| Formula | Case | Functional | Result |
|---|---|---|---|
| gaseous Al(MeCp)Me | name: methyl(methylcyclopentadienyl)aluminium | ωB97M-V//ωB97X-D3(BJ) | Al 3s character of the vertically ionized orbital 40 %; Al 3p character of the vertically ionized orbital 27 %; C 2p character of the vertically ionized orbital 22 %; C 2s character of the vertically ionized orbital 4 %; ionized-orbital character not attributable to occupied free-atom shells (vertical ionization) 5 %; root-mean-square radius of the orbital emptied on vertical ionisation 2.0 Å |
| gaseous AlMe(OtBu) | name: (tert-butoxo)(methyl)aluminium | ωB97M-V//ωB97X-D3(BJ) | Al 3s character of the vertically ionized orbital 36 %; Al 3p character of the vertically ionized orbital 28 %; C 2p character of the vertically ionized orbital 13 %; O 2p character of the vertically ionized orbital 9 %; ionized-orbital character not attributable to occupied free-atom shells (vertical ionization) 7 %; root-mean-square radius of the orbital emptied on vertical ionisation 1.9 Å |
| gaseous Al(hfac) | name: (hexafluoroacetylacetonato)aluminium | ωB97M-V//ωB97X-D3(BJ) | Al 3s character of the vertically ionized orbital 70 %; Al 3p character of the vertically ionized orbital 16 %; O 2p character of the vertically ionized orbital 6 %; root-mean-square radius of the orbital emptied on vertical ionisation 1.6 Å |
| gaseous AlMe(AsH3) | name: (arsine)(methyl)aluminium | ωB97M-V//ωB97X-D3(BJ) | Al 3s character of the vertically ionized orbital 42 %; Al 3p character of the vertically ionized orbital 25 %; C 2p character of the vertically ionized orbital 20 %; ionized-orbital character not attributable to occupied free-atom shells (vertical ionization) 4 %; root-mean-square radius of the orbital emptied on vertical ionisation 1.9 Å |